First-principles data

SOGGA run on Sr2AuP [Fm-3m, cubic] finished: wavenumber of the lowest-lying optical phonon at the Brillouin zone centre (negative if imaginary) = 75.43 cm⁻¹, optical birefringence (extraordinary minus ordinary) = 0.000